Q: What does hybrid DFT (HSE06) give for V_O near the a-La₂O₃/a-HfO₂ interface (3.2 Å deep in the a-HfO₂ layer measured from interface 2, bonded to 3 Hf) (remark: one site in one model; a metastable level; this method missed its lab check; includes rebonding)?
A: The ε_vert(+1→0) − E_VBM(a-La₂O₃) is 4.44 eV, the relaxation energy after the vertical transition from charge +1 to 0 is 0.99 eV, the ε_vert(0→+1) − E_VBM(a-La₂O₃) is 2.37 eV, the relaxation energy after the vertical transition from charge 0 to +1 is 1.08 eV and the ΔQ (+1/0) is 14.6 amu^½ Å.